{"compound": "c-SrTiO3:Nb (Pm-3m) with Nb_Ti on 12.5% of Ti sites, 2.1×10²¹ cm⁻³", "system": "neutral dopants arranged periodically, fixed undoped r2SCAN cell, without spin-orbit interaction", "method": "TASK on r2SCAN geometries", "remark": "the same calculation in HSE06 missed its lab check; forms that distort the whole host were lower", "optical mass m_opt of the unperturbed host bands filled to the same electron concentration [m₀]": 0.803, "unscreened plasma frequency ħω_p (rigid-band model of the undoped host, same electron density) [eV]": 1.90}
{"compound": "clean (10-10) surface of β-Si3N4", "system": "surface Si atom (bonded to 3 N; 0.1 Å below the adsorbate-free surface's top heavy atom; one of 2 alike) beside intact adsorbed CO, adsorbate coverage of 0.76 per nm²", "method": "PBEsol ΔSCF on r2SCAN+rVV10 geometries", "remark": "its lab check passed, but had no case like this; a bond of the surface opens; less sure, as electrons probably drifted into a level that the hole pulls down", "EB(Si 2p3/2) (adsorbate-free surface E_vac = 0, calibrated to one experimental line) [eV]": 107.61, "Si 2p3/2 core-level shift with respect to the substrate line [eV]": 0.34}